DFT results

Si3C4 (P42/mnm), (001) surface, slab: large | the study of adsorption in HSE06+D4 (starting from r2SCAN's structures) | H adsorption energy (HSE06+D4): -0.71 eV
tetragonal Ni-Cu-Zn compound NiCuZn2 (111) surface (P4/mmm) | the study of adsorption in HSE06+D4 (starting from r2SCAN's structures) | H adsorption energy (HSE06+D4): -0.51 eV | E_ads of CH3 (HSE06+D4): 0.66 eV | HSE06+D4 adsorption energy difference ΔE_H* − ΔE_CH3*: -1.17 eV
trigonal magnesium cadmium oxide (MgCd2O3) (P-3m1), (01-12) surface plane, slab: large | the study of adsorption in HSE06+D4 (starting from r2SCAN's structures) (remark: at this coverage) | H adsorption energy (HSE06+D4): -0.18 eV
tetragonal tantalum germanide (Ta2Ge3) (I4/mmm), (001) surface plane | the study of adsorption in HSE06+D4 (starting from r2SCAN's structures) | H adsorption energy (HSE06+D4): 0.31 eV | Cl adsorption energy (HSE06+D4): -0.67 eV | HSE06+D4 adsorption energy difference (H minus Cl): 0.98 eV